PH3 adsorbed on Si-terminated MnP-type RhSi(011) (axes b < a < c) by rev-vdW-DF2 => shortest bond from adsorbate P to surface Rh 2.32 Å, longest P-H bond length within the adsorbate 1.43 Å